## cubic W (Pm-3n, No. 223), Fe dissolved
r²SCAN results
remark: this method missed its lab check on differences between solutes
activation energy for vacancy-mediated diffusion at equilibrium, referenced to the most stable site: 6.73 eV

## hexagonal Os (P63/mmc, No. 194), Cr dissolved
r²SCAN results
remark: this method missed its lab check on differences between solutes
activation energy for vacancy-mediated diffusion at equilibrium, referenced to the most stable site: 6.30 eV

## hexagonal Ru (P63/mmc, No. 194), K dissolved
PBEsol on r2SCAN geometries results
remark: the same calculation in r2SCAN missed its lab check on differences between solutes
activation energy for vacancy-mediated diffusion at equilibrium, referenced to the most stable site: 4.22 eV

## hexagonal Zr (P63/mmc, No. 194), Sn dissolved
r²SCAN results
remark: this method missed its lab check on differences between solutes
activation energy for vacancy-mediated diffusion at equilibrium, referenced to the most stable site: 3.13 eV